Task: estimate the r2SCAN meta-GGA result for the (11-23) Sc2Cu17 surface in R-3m.
Answer: surface energy 1.63 J/m2

Q: What does the study of doping limits (r2SCAN, against HSE06's band edges) give for PbIn4Te7 in Pmn21?
A: The n-type doping limit below the conduction-band bottom is 0.55 eV.

Task: estimate the r2SCAN meta-GGA result for Ag2CdGeSe4 in I-4.
Answer: shear modulus 13 GPa and Young's modulus 37 GPa

Q: What does r2SCAN+rVV10 give for the (101) Y3CuSn2 surface in Pnma?
A: The work function is 3.06 eV.

Task: estimate the r2SCAN+rVV10 result for NbS in P-6m2.
Answer: computed band gap 0.00 eV

Task: estimate the r2SCAN meta-GGA result for the (111) Ti3Zn3N surface in Fd-3m (remark: on the Zn side of (111), next to Ti and Zn).
Answer: energy of H2's fragments side by side in r2SCAN -1.47 eV

Q: What does HSE06 with independent particles give for orthorhombic perovskite CsSrCl3 (wavelength: 589)?
A: The absorption coefficient at 589 nm on HSE06's bands is 0 per μm, the electronic permittivity by independent particles on HSE06's bands is 2.56 and the Abbe number on HSE06's bands is 50.0.

Task: estimate the r2SCAN meta-GGA result for LiNb2Te4 in P3m1.
Answer: volume 27.0 Å³/atom